DFT results

formula & space group & functional & energy of mixing from CuCl and CuBr in the P63mc structure [meV/atom] \\
\hline
monoclinic Cu$_{2}$BrCl & Cm, monoclinic & GFN1-xTB (tight binding) & -4.750 \\